formula & space group & system & method & remark & integrated p spin density inside the atomic PAW sphere [electrons] \\
\hline
alpha-quartz SiO$_{2}$ & No. 154 & S atom occupying an O lattice site next to a Zr atom occupying a Si lattice site, charge -1, spin 1/2, about C1 symmetry, nucleus: O with 2 Si at 1.62 Å, 3.3 Å from the atom with the most spin & HSE06 & - & 0.002 \\
monoclinic HfO$_{2}$ & - & Hg atom occupying a Hf lattice site, charge -1, spin 1/2, about C1 symmetry, nucleus: O with 2 Hf at 2.01 to 2.07 Å and 1 Hg at 2.12 Å, 2.69 Å from the atom with the most spin & HSE06 & - & 0.187 \\
corundum (Al$_{2}$O$_{3}$) & - & Zn atom occupying an Al lattice site next to a Zr atom occupying an Al lattice site, charge +1, spin 1/2, about C1 symmetry, nucleus: O with 3 Al at 1.86 to 2.02 Å, with the most spin & HSE06 & - & 0.566 \\
α-GaN & - & B atom occupying a Ga lattice site next to interstitial Ga, charge 0, spin 1/2, about Cs symmetry, nucleus: N with 4 Ga at 1.92 to 1.96 Å, 3.92 Å from the atom with the most spin, mean of 2 alike & HSE06 & - & 0.022 \\
monoclinic ZrO2 & P21/c & La on Zr's site, charge +2, spin 3/2, about C1 symmetry, nucleus: O with 1 O at 2.10 Å and 4 Zr at 2.22 to 2.45 Å, 8.09 Å from the atom with the most spin & HSE06 & a lower, rearranged state exists & 0.391 \\
cubic Y$_{2}$O$_{3}$ & No. 206 & Hf atom occupying an Y lattice site next to a N atom occupying an O lattice site, charge -1, spin 1/2, on the Y site with 6 O at a mean 2.28 Å, about C1 symmetry, nucleus: O with 4 Y at 2.21 to 2.28 Å, 4.15 Å from the atom with the most spin & HSE06 & - & 0.013 \\
α-quartz GeO$_{2}$ & No. 152 & Hf atom occupying a Ge lattice site, charge +1, spin 1/2, about C1 symmetry, nucleus: O with 1 Ge at 1.85 Å and 1 Hf at 2.11 Å, with the most spin & HSE06 & - & 0.686 \\
monoclinic Ga$_{2}$O$_{3}$ & - & Ti atom occupying a Ga lattice site next to a vacancy on the Ga sublattice, charge +1, spin 1/2, on the Ga site with 4 O at a mean 1.84 Å and the Ga site with 4 O at a mean 1.84 Å, about C2 symmetry, nucleus: O with 4 Ga at 1.88 to 2.10 Å, 2.79 Å from the atom with the most spin, mean of 2 alike & HSE06 & the ground state is unsure; may be spin-contaminated & 0.018 \\